Calculated properties

According to PET-OMat-S (machine-learned potential), the (100) surface of Ag7Al (space group I4/mmm) (10.1 Å film) has a surface energy of 0.86 J/m2.
According to DFT-PBEsol, a film with its surfaces parallel to the (110) planes of Y₄RuCu₃ (~7 Å thick, outermost Cu replaced by Mn) has a work function of 3.64 eV.
According to DFT-r2SCAN, ordered In₀.₅Ga₁.₅Se₂Te (space group Cm) has an energy of formation of -0.57 eV/atom.
At the DFT-r2SCAN level, the (110) surface of MgTaNi2 (space group P4/mmm) (6.5 Å film) shows a work function of 4.18 eV.